compound & system & theory & mean Sn-F bond length [Å] & shortest intermolecular F-F contact [Å] & shortest intermolecular Sn-F contact [Å] \\
\hline
Sn₂F₄ (solid) & molecules joined by long bonds, space group C2/c, 4 formula units per primitive cell & rev-vdW-DF2 & 2.172 & 2.73 & 2.32 \\